First-principles data

tetragonal zirconium tin oxide (ZrSnO₄) (P4̄m2), 1 + 1 superlattice by GGA-PBEsol => volume 11.4 Å³/atom
tetragonal Ge1 Pt1 Si2 Sr1 (I4mm) by GGA-PBEsol => volume 18.9 Å³/atom
tetragonal molybdenum monoboride by TM => density of states within about 0.4 eV of the Fermi level 0.355 states/eV per atom
InAl2GaAsPSb2 (P1), 2 + 2 superlattice by HSE06 hybrid DFT => theoretical band gap 1.65 eV
orthorhombic Ta-W-Rh-Ni compound TaWRh₄Ni₂ (Amm2), 3 + 3 superlattice by HSE06 hybrid DFT => volume 13.4 Å³/atom
trigonal strontium magnesium hydride (Sr₂MgH₆) (P3̄m1) by LMBJ => mean electron mass 0.50 m_e
tetragonal Ta-Cu-Au-Ga compound Ta₈CuAuGa₂ (P42₁2), 2 + 2 superlattice by GGA-PBEsol => density of states within about 0.4 eV of the Fermi level 0.684 states/eV per atom
Bi2 Po3, 2D sheet, two layers, parallel, Po over a deeper Po by DFT-LDA => binding energy of the two layers 0.466 J/m²